DFT results

DFT-HSE06 predicts that PbHfO$_3$ (space group R3m, no. 160) (pressure: 10 GPa) (remark: doubtful: two programs disagree under PBEsol) has a shortest Pb–neighbor distance in the first coordination shell of 2.444 Å and a largest Pb–ligand distance in the first coordination shell of 2.444 Å. DFT-r2SCAN gives MgZnPbSnS$_4$ (space group P2/m, no. 10) a shortest Pb–neighbor distance in the first coordination shell of 2.941 Å and a largest Pb–ligand distance in the first coordination shell of 2.948 Å. r2SCAN+rVV10 predicts that HPbSeCl (space group C2/m, no. 12) has a shortest Pb–neighbor distance in the first coordination shell of 2.760 Å and a largest Pb–ligand distance in the first coordination shell of 2.905 Å.